crystal & symmetry & functional & remark & formation energy per atom [eV/atom] \\
\hline
Cs$_3$GeSb$_3$ & Cm, #8 & DFT (LDA) & doubtful: it includes the strain energy of another functional's geometry & -0.5 \\
Mn$_2$Mg$_5$Ga & Pbam, #55 & r²SCAN+rVV10 & - & 0.0 \\